Task: estimate the r2SCAN meta-GGA result for cubic titanium trialuminide (111) (11.4 Å thick layer).
Answer: mean distance to the nearest neighbour 2.731 Å, distance between the film's outermost nuclei 9.495 Å and shortest distance between two atoms 2.670 Å

Q: What does HSE06 hybrid DFT give for InCdTiCl₆ (112̄0) in P312 (6.6 Å thick layer)?
A: The mean distance to the nearest neighbour is 2.418 Å, the distance between the film's outermost nuclei is 5.369 Å and the shortest distance between two atoms is 2.217 Å.

Task: estimate the r2SCAN meta-GGA result for Zr₃W₃N₄ (100) in C2 (11.8 Å thick layer).
Answer: mean distance to the nearest neighbour 2.102 Å, distance between the film's outermost nuclei 10.51 Å and shortest distance between two atoms 2.012 Å

Task: estimate the HSE06 hybrid DFT result for Zn₃Se₂Te (010) in Cc (12.3 Å thick layer).
Answer: mean distance to the nearest neighbour 2.468 Å, distance between the film's outermost nuclei 10.80 Å and shortest distance between two atoms 2.393 Å

Task: estimate the r2SCAN meta-GGA result for Pt₃In (100) in I4/mmm (8.1 Å thick layer).
Answer: mean distance to the nearest neighbour 2.757 Å, distance between the film's outermost nuclei 6.386 Å and shortest distance between two atoms 2.714 Å

Q: What does r2SCAN meta-GGA give for α-uranium disilicide (100) (3.8 Å thick layer)?
A: The mean distance to the nearest neighbour is 2.481 Å, the distance between the film's outermost nuclei is 2.201 Å and the shortest distance between two atoms is 2.293 Å.

Task: estimate the r2SCAN meta-GGA result for SrCuGaN (100) in P4/nmm (7.5 Å thick layer).
Answer: mean distance to the nearest neighbour 2.127 Å, distance between the film's outermost nuclei 5.848 Å and shortest distance between two atoms 1.792 Å

Q: What does r2SCAN meta-GGA give for Ba₂MgAu (112̄0) in R3m (9.5 Å thick layer)?
A: The mean distance to the nearest neighbour is 3.017 Å, the distance between the film's outermost nuclei is 7.716 Å and the shortest distance between two atoms is 2.649 Å.

Q: What does DFT (PBEsol) give for a thin film exposing the (001) face of indium(I) selenide (In₂Se) (approximately 9 Å thick, with Tl on the outermost In sites)?
A: The mean distance to the nearest neighbour is 2.903 Å, the height between the outermost atoms is 8.162 Å and the distance from a replaced site to the nearest atom of the rest of the film is 2.893 Å.

Task: estimate the r2SCAN meta-GGA result for PtPd₈As₂ (110) in C2/m (3.8 Å thick layer).
Answer: mean distance to the nearest neighbour 2.421 Å, distance between the film's outermost nuclei 3.086 Å and shortest distance between two atoms 2.341 Å

Task: estimate the HSE06 hybrid DFT result for the (001) surface of RbBS3 in P21/c (5.6 Å film).
Answer: mean distance to the nearest neighbour 2.145 Å, distance between the film's outermost nuclei 6.496 Å and shortest distance between two atoms 1.751 Å

Q: What does r2SCAN meta-GGA give for Rh₅Zn₄Si (101) in P4/mmm (5.8 Å thick layer)?
A: The mean distance to the nearest neighbour is 2.464 Å, the distance between the film's outermost nuclei is 5.554 Å and the shortest distance between two atoms is 2.296 Å.

Task: estimate the r2SCAN meta-GGA result for the (110) surface of Ba3Ga4Si2 in C2/m (12.1 Å film).
Answer: mean distance to the nearest neighbour 2.750 Å, distance between the film's outermost nuclei 11.22 Å and shortest distance between two atoms 2.324 Å

Q: What does r²SCAN+D3(BJ) give for a two-dimensional structure of TiS₂I₂ in C2/m (2L)?
A: The mean distance to the nearest neighbour is 2.435 Å, the height between the outermost atoms is 10.73 Å and the mean spacing of the layers is 6.887 Å.

Q: What does HSE06 hybrid DFT give for MgZnSe₂ (100) in Pmn2₁ (4.1 Å thick layer)?
A: The mean distance to the nearest neighbour is 2.414 Å, the distance between the film's outermost nuclei is 2.381 Å and the shortest distance between two atoms is 2.379 Å.

Task: estimate the HSE06 hybrid DFT result for the (11-20) surface of Na4CdAs2 in R-3m (5.1 Å film).
Answer: mean distance to the nearest neighbour 2.702 Å, distance between the film's outermost nuclei 2.639 Å and shortest distance between two atoms 2.487 Å

Q: What does r2SCAN meta-GGA give for Ga₅P₃As₂ (100) in C2 (4.4 Å thick layer)?
A: The mean distance to the nearest neighbour is 2.528 Å, the distance between the film's outermost nuclei is 3.832 Å and the shortest distance between two atoms is 2.475 Å.

Task: estimate the r2SCAN meta-GGA result for MgRuGa (110) in I4mm (9.0 Å thick layer).
Answer: mean distance to the nearest neighbour 2.571 Å, distance between the film's outermost nuclei 6.907 Å and shortest distance between two atoms 2.456 Å

Q: What does DFT (PBEsol) give for Sr₅N₂S₂ (010) in C2/m (7.3 Å thick layer)?
A: The mean distance to the nearest neighbour is 2.599 Å, the distance between the film's outermost nuclei is 4.847 Å and the shortest distance between two atoms is 2.439 Å.

Q: What does DFT (PBEsol) give for the (110) surface of Y2TeSe in P4mm (14.5 Å film)?
A: The mean distance to the nearest neighbour is 2.868 Å, the distance between the film's outermost nuclei is 12.51 Å and the shortest distance between two atoms is 2.726 Å.

Task: estimate the r2SCAN meta-GGA result for BaCoSi₂ (100) in Pmmn (3.9 Å thick layer).
Answer: mean distance to the nearest neighbour 2.463 Å, distance between the film's outermost nuclei 2.889 Å and shortest distance between two atoms 2.207 Å

Q: What does HSE06 hybrid DFT give for Cu₂CoBr₄ (101) in I4̄2m (4.9 Å thick layer)?
A: The mean distance to the nearest neighbour is 2.364 Å, the distance between the film's outermost nuclei is 3.825 Å and the shortest distance between two atoms is 2.351 Å.

Q: What does DFT (PBEsol) give for a thin film exposing the (101̄1) face of RhPt (~9 Å slab cut parallel to {533} of the cubic parent structure, with Ag occupying the outermost Pt sites)?
A: The mean distance to the nearest neighbour is 2.649 Å, the height between the outermost atoms is 9.010 Å and the distance from a replaced site to the nearest atom of the rest of the film is 2.780 Å.

Q: What does r2SCAN meta-GGA give for the (010) surface of Ca3FeN3 in Cmcm (9.9 Å film)?
A: The mean distance to the nearest neighbour is 2.053 Å, the distance between the film's outermost nuclei is 8.120 Å and the shortest distance between two atoms is 1.802 Å.

Task: estimate the r2SCAN meta-GGA result for the (110) surface of HfMoSi4 in P4/mmm (9.1 Å film).
Answer: mean distance to the nearest neighbour 2.584 Å, distance between the film's outermost nuclei 6.996 Å and shortest distance between two atoms 2.502 Å

Task: estimate the HSE06 hybrid DFT result for the (110) surface of Tl4ZrTe4 in C2/m (12.1 Å film).
Answer: mean distance to the nearest neighbour 2.971 Å, distance between the film's outermost nuclei 11.24 Å and shortest distance between two atoms 2.770 Å

Q: What does DFT (PBEsol) give for a thin film exposing the (100) face of MgHfZn (approximately 8 Å thick, with Ca on the outermost Mg sites)?
A: The mean distance to the nearest neighbour is 2.849 Å, the height between the outermost atoms is 7.539 Å and the distance from a replaced site to the nearest atom of the rest of the film is 2.969 Å.

Task: estimate the HSE06 hybrid DFT result for BaCuBiSe₃ (010) in P2₁/m (6.2 Å thick layer).
Answer: mean distance to the nearest neighbour 2.640 Å, distance between the film's outermost nuclei 4.702 Å and shortest distance between two atoms 2.375 Å

Q: What does r2SCAN meta-GGA give for the (11-20) surface of Ti3NiS6 in R-3 (5.8 Å film)?
A: The mean distance to the nearest neighbour is 2.303 Å, the distance between the film's outermost nuclei is 5.391 Å and the shortest distance between two atoms is 2.265 Å.

Q: What does HSE06 hybrid DFT give for the (100) surface of InAl2As3 in Pmn21 (6.2 Å film)?
A: The mean distance to the nearest neighbour is 2.473 Å, the distance between the film's outermost nuclei is 4.816 Å and the shortest distance between two atoms is 2.422 Å.

Task: estimate the HSE06 hybrid DFT result for BaMnWO₆ (112̄0) in P312 (10.2 Å thick layer).
Answer: mean distance to the nearest neighbour 1.912 Å, distance between the film's outermost nuclei 9.793 Å and shortest distance between two atoms 1.673 Å

Task: estimate the r2SCAN meta-GGA result for ZrTaAg (100) in P4/nmm (5.1 Å thick layer).
Answer: mean distance to the nearest neighbour 2.813 Å, distance between the film's outermost nuclei 3.505 Å and shortest distance between two atoms 2.723 Å